DFT results

PtPdNi3 (C2/m), neutral nickel vacancy (next to 7 Ni, 2 Pd and 3 Pt), 30-site supercell / r²SCAN / avg. 1NN radial relaxation around the defect (+ outward, − inward): -0.020 Å / largest displacement of a host atom: 0.061 Å
Ca2Rh3P (R-3m), neutral calcium vacancy, 24-site supercell / r²SCAN / avg. 1NN radial relaxation around the defect (+ outward, − inward): -0.029 Å / largest displacement of a host atom: 0.450 Å
CaLaCuSe2Te (Cmcm), neutral calcium vacancy, 36-site supercell / r²SCAN / avg. 1NN radial relaxation around the defect (+ outward, − inward): 0.043 Å / largest displacement of a host atom: 0.159 Å
NiCuAl3 (R3m), neutral Cu-on-Ni antisite, 35-atom cell / r²SCAN / avg. 1NN radial relaxation around the defect (+ outward, − inward): 0.016 Å / largest displacement of a host atom: 0.048 Å
NaLuRuH6 (F-43m), neutral Na vacancy, 36-atom cell / r²SCAN / avg. 1NN radial relaxation around the defect (+ outward, − inward): 0.025 Å / largest displacement of a host atom: 0.026 Å
Ti6Ta2Mo (P-3), neutral tantalum vacancy, 27-site supercell / r²SCAN / avg. 1NN radial relaxation around the defect (+ outward, − inward): -0.162 Å / largest displacement of a host atom: 1.068 Å
Ni3Zn (I4/mmm), neutral zinc vacancy, 32-site supercell / r²SCAN / avg. 1NN radial relaxation around the defect (+ outward, − inward): -0.050 Å / largest displacement of a host atom: 0.060 Å
Ti3GeO8 (P2), neutral antisite germanium on the titanium sublattice (site 3 of 3), 24-site supercell / HSE / avg. 1NN radial relaxation around the defect (+ outward, − inward): -0.037 Å / largest displacement of a host atom: 0.043 Å
Bi2AsSe (R-3m), neutral bismuth vacancy, 28-site supercell / r²SCAN / avg. 1NN radial relaxation around the defect (+ outward, − inward): 0.011 Å / largest displacement of a host atom: 0.192 Å
NiAgCu2 (I4/mmm), neutral antisite copper on the silver sublattice, 32-site supercell / r²SCAN / avg. 1NN radial relaxation around the defect (+ outward, − inward): -0.065 Å / largest displacement of a host atom: 0.069 Å
Ag4Cu3 (I4mm), neutral copper vacancy (site 2 of 3), 35-site supercell / r²SCAN / avg. 1NN radial relaxation around the defect (+ outward, − inward): -0.020 Å / largest displacement of a host atom: 0.096 Å
In2Ga4AlSb7 (Imm2), neutral antisite gallium on the indium sublattice, 28-site supercell / r²SCAN / avg. 1NN radial relaxation around the defect (+ outward, − inward): -0.134 Å / largest displacement of a host atom: 0.154 Å
ordered Cs0.5Li0.5I (P4/nmm), neutral lithium vacancy, 64-site supercell / r²SCAN / avg. 1NN radial relaxation around the defect (+ outward, − inward): 0.087 Å / largest displacement of a host atom: 0.146 Å
HfPt3Se5Te3 (P3m1), neutral platinum vacancy (site 3 of 3), 36-site supercell / r2SCAN+D3(BJ) / avg. 1NN radial relaxation around the defect (+ outward, − inward): 0.046 Å / largest displacement of a host atom: 0.196 Å
NbVMo2 (Fm-3m), neutral antisite vanadium on the niobium sublattice, 32-site supercell / r²SCAN / avg. 1NN radial relaxation around the defect (+ outward, − inward): -0.038 Å / largest displacement of a host atom: 0.038 Å
TaNbAsP (P1), neutral antisite phosphorus on the arsenic sublattice (next to 2 Nb and 4 Ta), 24-site supercell / r²SCAN / avg. 1NN radial relaxation around the defect (+ outward, − inward): -0.044 Å / largest displacement of a host atom: 0.048 Å
Ta3Nb5As3P5 (Cm), neutral niobium vacancy (next to 4 As and 2 P), 32-site supercell / r²SCAN / avg. 1NN radial relaxation around the defect (+ outward, − inward): -0.039 Å / largest displacement of a host atom: 0.110 Å
Ti4Si2CN (P-3m1), neutral antisite nitrogen on the carbon sublattice, 32-site supercell / r²SCAN / avg. 1NN radial relaxation around the defect (+ outward, − inward): -0.009 Å / largest displacement of a host atom: 0.012 Å
Rh9Co2Zn (P4/mmm), neutral Co vacancy, 48-atom cell / r²SCAN / avg. 1NN radial relaxation around the defect (+ outward, − inward): -0.016 Å / largest displacement of a host atom: 0.032 Å
UAsSb (P4/nmm), neutral antisite antimony on the arsenic sublattice, 24-site supercell / GGA-PBEsol / avg. 1NN radial relaxation around the defect (+ outward, − inward): 0.029 Å / largest displacement of a host atom: 0.118 Å
RbFeS2O8 (P-3), neutral sulfur vacancy, 36-site supercell / HSE (remark: not the ground state) / avg. 1NN radial relaxation around the defect (+ outward, − inward): -0.240 Å / largest displacement of a host atom: 1.411 Å
MgIrRhAl (F-43m), neutral magnesium vacancy, 32-site supercell / r²SCAN / avg. 1NN radial relaxation around the defect (+ outward, − inward): -0.067 Å / largest displacement of a host atom: 0.067 Å
Ba2TiSnO6 (Fm-3m), neutral Ti-on-Sn antisite, 40-atom cell / r²SCAN / avg. 1NN radial relaxation around the defect (+ outward, − inward): -0.057 Å / largest displacement of a host atom: 0.134 Å
Sn3GeSi2 (I-4m2), neutral Sn vacancy (next to 2 Ge and 2 Si), 30-atom cell / GGA-PBEsol / avg. 1NN radial relaxation around the defect (+ outward, − inward): -0.573 Å / largest displacement of a host atom: 0.727 Å